Simulation summary

1. AlN, nearest-neighbor Be_Al–V_Al pair, charge -1, spin 3/2, about Cs symmetry, nucleus: N with 3 Al at 1.87 Å, 3.44 Å from the atom with the most spin: r²SCAN on HSE06 geometries (remark: a state with opposed spins is lower; the ground state is unsure; in a test radical the isotropic part was over 25% off the all-electron value) isotropic ¹⁴N hyperfine coupling a 16.6 MHz, axial ¹⁴N hyperfine coupling b (A∥ = a + 2b) 11.5 MHz
2. h-BN [P63/mmc], Mg on B's site next to Mg on B's site, at the measured lattice, charge -1, spin 1/2, about C1 symmetry, nucleus: N with 3 B at 1.42 to 1.47 Å, 2.45 Å from the atom with the most spin: r²SCAN on HSE06 geometries (remark: this charge is never the stable one; in a test radical the isotropic part was over 25% off the all-electron value) isotropic ¹⁴N hyperfine coupling a 9.61 MHz, axial ¹⁴N hyperfine coupling b (A∥ = a + 2b) 2.15 MHz
3. wurtzite GaN [P63mc], Mg on Ga's site next to Zn on Ga's site, charge 0, spin 1, about Cs symmetry, nucleus: N with 3 Ga at 1.92 to 1.94 Å and 1 Zn at 2.01 Å, 3.22 Å from the atom with the most spin, mean of 2 alike: DD-PBE0 on HSE06 geometries (remark: probably depends on the cell's size) isotropic ¹⁴N hyperfine coupling a 3.02 MHz, axial ¹⁴N hyperfine coupling b (A∥ = a + 2b) 3.12 MHz, net spin on the atom (in its Voronoi cell) 0.145 electrons